DFT results

A surface O atom (bonded to 5 Al; 2.2 Å below the adsorbate-free surface's top heavy atom; one of 2 alike) beside the adsorbed product of the step SiH3* → SiH2* + H* (earlier: SiH3(NiPr2) dissociates at its bond to NiPr2) on clean α-Al₂O₃(0001) slab (coverage 0.73 per nm²) was studied in r²SCAN+rVV10 (remark: the product may have lower forms), where its shortest bond length O-Al equals 1.87 Å and its longest bond length O-Al equals 2.20 Å.